Calculated properties

Compound	Space group	System	Theory	Remark	Result
reaction Al(CH3CH(CH2)CH3)Cl* → AlCl* + CH3CH(CH2)CH3* on Al/Cu-terminated θ-CuAl2(101)	-	-	rev-vdW-DF2	this method puts whole depositions too far uphill	reaction energy (each species adsorbed separately) 0.10 eV
dissociation of Al(N(CH3)2)3F* into Al(N(CH3)2)2F* and N(CH3)2* on Al/Ru-terminated RuAl(110)	-	-	rev-vdW-DF2	this method missed its lab check	activation barrier from the adsorbed reactant 0.22 eV
amorphous Ga2O3	-	Ga atom (bonded to 5 O; 3.93 Å from the defect) at interstitial H (charge -1; as H on metal; nearest metals Ga at 1.7 Å, Ga at 1.9 Å, Ga at 2.8 Å, Ga at 3.2 Å and Ga at 3.3 Å)	HSE06 on r2SCAN geometries	such values missed their lab check; a learned potential made the glass; usually not the lowest form at this charge	quadrupole coupling C_Q of ⁷¹Ga 8.0 MHz
zincblende GaAs	F-43m, cubic	Ag at the Ga position, total spin moment of 1 μB in the -1 charge state and 0 μB in the -2 charge state	HISS	-	mass-weighted displacement ΔQ between the charge states (-1/-2) 2.13 amu^½ Å; largest displacement of an atom between the charge states (-1/-2) 0.08 Å
substitutional Cl on the O site in amorphous Ga-Zn-O (Ga:Zn = 1:5)	-	at an O site with original bond lengths of 1.80 and 1.82 Å (Ga–O) and 1.96 Å (Zn–O), EF at the CBM, relative to ½Cl2 and ½O2	HSE06 (relaxed in HSE06)	a learned potential made the glass; not checked against measurements; one site in one model; includes a lasting rearrangement of the glass	formation energy (charge +1) 1.76 eV
isolated slab with 6 metal-atom layers built from bulk P21/c HfO2 in the (001) orientation	-	2x1 cell, bare film, Y-doped at 1 Hf sites with 1 interstitial H, cell area 53 Å², dopants in the central layers	r2SCAN+rVV10	not checked against measurements; the k-mesh can miss a band edge	ionisation energy (face with the higher vacuum level) 7.40 eV; ionisation energy (face with the lower vacuum level) 7.13 eV; electron affinity (face with the higher vacuum level) 3.44 eV; electron affinity (face with the lower vacuum level) 3.16 eV; calculated band gap (counting any surface states) 3.97 eV
O_i point defect near the interface of a-HfO2 on a-In3GaZn2O8	-	4.3 Å into the amorphous In3GaZn2O8 layer from interface #2, charge-+2 geometry bonded to 1 In + 2 O, charge--2 geometry bonded to 3 In + 1 Zn	HSE	one site in one model; a metastable level; the glass itself may hold the carrier; includes a wider rearrangement of the stack; not converged with the cell's size; this method missed its lab check; includes rebonding	mass-weighted displacement ΔQ between the charge states (0/-1) 19.2 amu^½ Å
an N vacancy with added F near the interface of Si2N2O on Si(001)	-	0.2 Å into the Si from interface 1	HSE	one site in one model; not checked against measurements	binding energy (positive if bound) relative to a free F atom (charge 0 before and after) 5.10 eV; binding energy (positive if bound) relative to a free F atom (charge -1 before and after) 4.01 eV; binding energy (positive if bound) relative to a free F atom (Fermi level at the CBM of Si) 4.74 eV
interstitial H near the interface of ZrO2/SiO2 on Si(001)	-	2.4 Å into the amorphous ZrO2 from interface 2, the first interface of SiO2 with ZrO2, bonded to 1 O at charge +1, bonded to 2 Zr at charge -1, Fermi level at the VBM of Si, against H2 molecules	HISS	one site in one model; not checked against measurements	formation energy (charge -1) 0.93 eV
silicon monovacancy near the interface of HfO2 with the (001) face of silicon	-	8.5 Å into the Si from interface 2, the lower (001) face of Si against HfO2, at a site bonded to 4 Si	HISS	one site in one model; a nearby site is lower; a lower state of another sort isn't counted; the same calculation in HSE06 missed its lab check	effective correlation energy U (charge +1) 0.53 eV; effective correlation energy U (charge 0) 0.50 eV; effective correlation energy U (charge -1) 0.54 eV
Si3N4 on the polar planes of Al0.25Ga0.75N	-	Si atom (bonded to 4 N at 1.71 to 1.81 Å; 1.8 Å from the defect's centre; 4.3 Å into the amorphous Si3N4 from the interface at the N face (000-1) of Al0.25Ga0.75N) at an N dangling bond (backed by two Si) (charge +1; 3.4 Å into the amorphous Si3N4 from the interface at the N face (000-1) of Al0.25Ga0.75N) in a stack	r2SCAN ΔSCF on HSE06 geometries	atoms' shifts narrowly missed their lab check; one small model of the interface; the defect has rebonded away from its first site; the frozen core made Si's shifts 12% too large in test molecules	core-level Si 2p binding-energy shift (relative to the same atom without the defect) 0.41 eV
Si0.5Ge0.5(100)-2×1 with 1 ML of Cl (one on every dimer atom)	-	surface Si atom (bonded to 2 Si and Ge, and to O of the adsorbate; 3.5 Å below the adsorbate-free surface's top heavy atom) beside reacted H2O2 (split into 2 × OH (on Si)), surface coverage 0.82 nm⁻²	PBEsol ΔSCF on r2SCAN+rVV10 geometries	one random arrangement of the alloy; other products may be lower	core-level Si 2p3/2 binding energy (from the vacuum level of the adsorbate-free surface, calibrated to one measured line) 106.11 eV; core-level Si 2p3/2 binding-energy shift (relative to the substrate's own line) 0.74 eV
GaP (space group F-43m) doped with 3.9×10²⁰ cm⁻³ Be occupying 1.56% of the Ga sublattice	-	periodically doped with neutral impurities, r2SCAN cell parameters from before doping, excluding SOC	r²SCAN	not checked against measurements	energy of the conduction valley at L relative to the band edge (undoped host) 0.184 eV; change on doping in the energy of the conduction valley at L relative to the band edge -0.003 eV; energy of the conduction valley at Γ relative to the band edge (undoped host) 0.486 eV; change on doping in the energy of the conduction valley at Γ relative to the band edge -0.001 eV
decomposition of SiH3Cl* to SiH2Cl* + H* over silicon-terminated tetragonal MoSi2(112) with preadsorbed iodine (5.6 atoms/nm²)	-	1.24 nm² surface supercell	RPBE//rev-vdW-DF2	the surface itself rearranges; the layer rearranges into a higher form than its reference, and a lower one may exist; the search may have missed a lower arrangement of the layer	activation barrier from the adsorbed reactant 2.27 eV; energy of the transition state relative to the gas-phase reactant 2.37 eV
C vacancy with added 4 H near the interface of nitrided SiO2 on the polar faces of 4H-SiC	-	3.8 Å deep on the 4H-SiC side of interface 1, nitrided SiO2/Si-face 4H-SiC(0001)	r²SCAN	one site in one model; the same calculation in HSE06 missed its lab check	transition level above valence band of 4H-SiC (+2/0) 0.25 eV
the reaction Pt(CH3)2(cod)* + O* → Pt(CH2)(CH3)(cod)* + OH* on Pt(111)	-	cod: 1,5-cyclooctadiene	harmonic transition-state theory on optB88-vdW//rev-vdW-DF2	the same calculation in rev-vdW-DF2 missed its lab check on barriers; a lower path, on which other bonds change too, may exist; a much lower path may exist	log10 of the forward rate constant in s⁻¹ (200 °C, per site at unit coverages) -3.2; log10 of the forward rate constant in s⁻¹ (300 °C, per site at unit coverages) -0.4; log10 of the forward rate constant in s⁻¹ (400 °C, per site at unit coverages) 1.6
the aqueous oxidation of the Si-Si bond of SiH(OH)2-SiH3 (a cluster model of silicon) by H2O2 with HF	-	3 further explicit waters, etchant at 1 mol/L, its parts already together, multistep oxidation	DLPNO-CCSD(T)/CBS//B3LYP-D4 plus ωB97M-V/SMD solvation	this method missed its lab check; in ωB97M-V/SMD it lies below a neighboring minimum, so is no barrier from that side	Gibbs energy of the first transition state relative to the separated reactants (Si-O forms and H transfer, 25 °C) 61.0 kJ/mol
reaction 5 TiCpCl3(g) + 7 SiH3N(CH3)2(g) → Ti5Si3(s) + 4 cyclo[CH(SiH3)CHCHCHCH](g) + CpH(g) + 7 CH3NCH2(g) + 15 HCl(g)	-	-	CCSD(T) with measured sublimation enthalpies and rev-vdW-DF2's formation energy of the solid	-	reaction enthalpy at 298 K 25.35 eV
reaction MoH2Cp2(g) + 16 N2H4(g) → Mo(s) + 10 HCN(g) + 22 NH3(g)	-	-	optB88-vdW//rev-vdW-DF2	this method missed its lab check, putting depositions too far uphill	electronic reaction energy -10.94 eV; reaction free energy with each gas at 1 bar (200 °C) -23.63 eV; reaction free energy with each gas at 1 bar (300 °C) -25.97 eV; reaction free energy with each gas at 1 bar (400 °C) -28.32 eV
hydroxylated monoclinic HfO2(-111), with 2.3 terminal OH and 2.3 bridging OH per nm²	-	band of the symmetric Hf-O stretch of OH bonded to two Hf (mixed with the bend of OH bonded to two Hf; Hf-O stretch of OH bonded to two Hf; 2 modes per cell) at the reacting site after the step O-H* + HfCl4 → O-HfCl3* + HCl, 1.3 nm² cell	r2SCAN+rVV10	not checked against measurements; the product may have lower forms; less sure, as it couples to atoms that were held	infrared intensity (per cell, field normal to the surface) 23 km/mol
the second intermediate in the aqueous cleavage of the Si-Ge bond of SiH2(GeH3)-GeH3 (a cluster model of SiGe) by HF with H3O⁺	-	3 further explicit waters, etchant at 1 mol/L, its parts already together, associative path; at this point: with the bond broken and a new group on the center	B3LYP-D4/C-PCM	-	Si-Ge distance (bond to the leaving group) 3.448 Å; Si-F distance (new bond) 1.689 Å; angle between the new bond and the bond to the leaving group 158 degrees
otherwise H-covered Al0.25Ga0.75N(0001)	-	reaction Mg(C5H5)2(g) + NH2* → NH(MgC5H5)* + C5H6(g) (exchange with a surface group; the two bonds swap partners) at a surface Ga atom, H on three top atoms in four, a neighbouring Ga bears H, 1.04 nm² cell	RPBE//r2SCAN+rVV10	not checked against measurements; a higher saddle may lie on the way; one random arrangement of the alloy; the saddle covers only a later part of the step; the saddle covers only part of the step; the surface rearranged as it relaxed	reverse barrier (from the adsorbed products) 1.05 eV
the gas-phase protolysis MoO(CH3O)Cl3 + CH3OH → MoO(CH3O)2Cl2 + HCl	-	-	PW6B95-D3(BJ)//ωB97X-D3(BJ)	the same calculation in ωB97M-V missed its lab check on activation energies	activation enthalpy at 298 K (from separated reactants, singlet path) 0.3 kJ/mol
N_ad on the Si-terminated NbSi2(10-12) slab already carrying 3.9 Cl adatoms per nm²	-	1.53 nm² surface supercell	rev-vdW-DF2	this method missed its lab check on clean surfaces	formation energy (against NH3(g) and H2(g)) -0.50 eV
alpha-Al2O3	R-3c	F on O's site next to Hf on Al's site, in its lowest form at each charge	HSE	the supercell may bias an open shell's anisotropy; its two charges lie on unlike sites or axes; a charge isn't stable at this strain; not checked against measurements	transition level above the valence band top at -2% biaxial strain in the (001) plane (0/-1) 6.365 eV
antipolar orthorhombic (Pbca) Hf0.5Zr0.5O2 with uncompensated vacancies on 3.12% of the O sites	-	clamped to the polar phase's (111) plane at +2% biaxial strain, in its own lowest orientation, one quasi-random Hf16Zr16O62 cell	LDA	not checked against measurements	shortest edge of the pseudocubic cell 5.026 Å; middle edge of the pseudocubic cell 5.031 Å; longest edge of the pseudocubic cell 5.235 Å
TiN(100) after 5.6 per nm² N-to-2 O replacements on the bare surface	-	recoil ejection of Ti from the surface, kick along the outward normal to the Ti atom, which has 1 Ti-N and 4 Ti-O bonds to the surface and is outermost, 0.71 nm² cell at 0 K, one trajectory after a recoil of 14.67 eV	r2SCAN molecular dynamics	-	kinetic energy of the Ti along the normal (at 79.63 fs) 1.64 eV; kinetic energy of the Ti along the normal (at 99.28 fs) 1.30 eV; kinetic energy of the Ti along the normal (at 121.73 fs) 1.12 eV
CoSi	P213, cubic	N interstitial migration	r2SCAN + harmonic transition-state theory	not checked against measurements	log10 of the diffusivity in m²/s (100 °C) -21.0; log10 of the diffusivity in m²/s (400 °C) -14.7; log10 of the diffusivity in m²/s (800 °C) -11.7; activation energy of diffusion (Arrhenius slope at 400 °C) 1.06 eV; log10 of the diffusion prefactor D0 in m²/s (400 °C) -6.8
NH2/NH-terminated β-Si3N4(0001) (6.0 and 6.0 nm⁻², respectively)	-	reaction N-H* + B(OMe)3 → N-B(OMe)2* + MeOH (first ligand exchange), 1.50 nm² surface cell	HSE06-D3(BJ)//r2SCAN+rVV10	r2SCAN+rVV10 missed its lab check on barriers	activation barrier (from the adsorbed state) 1.19 eV; transition-state energy (relative to the separated reactants) 0.62 eV; reverse barrier (from the adsorbed products) 0.89 eV; overall barrier (largest rise from any state to a later one, desorption included) 1.19 eV
cubic Y2O3	Ia-3, cubic	Al at the Y position next to Zr at the Y position, charge 0, spin 1/2, on the Y site with 6 O at a mean 2.28 Å and the Y site with 6 O at a mean 2.28 Å, about C1 symmetry, nucleus: O with 4 Y at 2.23 to 2.29 Å, 2.27 Å from the atom with the most spin	HSE	-	isotropic ¹⁷O hyperfine coupling a -14.8 MHz; axial ¹⁷O hyperfine coupling b (A∥ = a + 2b) -3.52 MHz; quadrupole coupling eQVzz/h of ¹⁷O -0.79 MHz; field-gradient asymmetry η 0.58; net spin on the atom (in its Voronoi cell) 0.065 electrons; net s spin on the atom (in its PAW sphere) 0.002 electrons
Al substituting for Co at the coincidence interface of Si-terminated CoSi2(111) with Si-terminated 3C-SiC(111)	-	one solute atom per 1.10 nm², matched at 9:13 surface cells, rotated by 13.9°, SiC strained by 1.5% and 1.5%	r²SCAN	not checked against measurements; an idealized interface, with no sites tried inside the SiC; includes a transfer of charge that parted faces wouldn't have	free-surface segregation energy from a substitutional site in bulk CoSi2 (negative if bound) (solute on the SiC fracture surface) -2.16 eV
elementary step CH3CCHCCH* + * → CH3CCHC* + CH* on Al-terminated Ni2Al3(10-11)	-	-	RPBE//rev-vdW-DF2	-	activation barrier from the adsorbed reactant 1.50 eV